Calculated properties

Task: estimate the LAK ΔSCF on r²SCAN geometries result for an O atom (neighbours Ga at 1.87 Å (which has 5 O), Ga at 1.89 Å (5 O), In at 2.07 Å (5 O); 3.64 Å from the defect) at an O vacancy (charge +2; the missing O was bonded to 3 In; nearest metals In at 1.9 Å, In at 2.3 Å, In at 2.4 Å, In at 3.1 Å and Ga at 3.2 Å) in amorphous In-Ga-O with In:Ga = 1:1 (remark: not checked against measurements; a learned potential made the glass; without the cell's charged background, about 0.2 eV higher per unit of positive charge).
Answer: O 1s BE shift vs. mean O BE of the defect-free film -0.43 eV

Q: What does HSE06 on r²SCAN geometries give for an H atom (of a hydroxyl; nearest O at 1.016 and 1.55 Å; its O has Ga at 1.98 Å (which has 4 O), Zn at 2.26 Å (5 O), In at 2.28 Å (6 O)) at interstitial H (charge +1; as a hydroxyl; nearest metals Ga at 2.3 Å, Zn at 2.5 Å, In at 2.7 Å, Ga at 2.7 Å and Zn at 2.8 Å) in amorphous In-Ga-Zn-O (In:Ga:Zn = 2:1:1) (remark: such values missed their lab check, which had only other elements; a learned potential made the glass)?
A: The C_Q(²H) is 0.157 MHz and the quadrupolar asymmetry is 0.11.

Task: estimate the rev-vdW-DF2//r²SCAN+rVV10 result for RuO4 adsorbed on a full inhibitor layer of trimethoxy(propyl)silane (bound by Si(nPr)(OMe)3 → SiC6H15O3* + ½ H2; 1.9 per nm²) on bare ruthenium(0001) (supercell area of 1.57 nm²) (remark: not checked against measurements; its electronic state is in doubt).
Answer: adsorption energy of the intact molecule, negative when bound -3.07 eV

Q: What does ωB97M-V/SMD//B3LYP-D4 give for the aqueous reaction CH3COOH + In(OH)2(OIn(OH)2(H2O))(H2O) → In(OH)2(OC(O)(CH3))(H2O) + In(OH)3(H2O) (undissociated molecules at 1 mol/L in pure water, no explicit solvent) (remark: checked against only a few measurements)?
A: The reaction free energy at 25 °C is 8.5 kJ/mol and the change in electronic energy on reaction is 27.7 kJ/mol.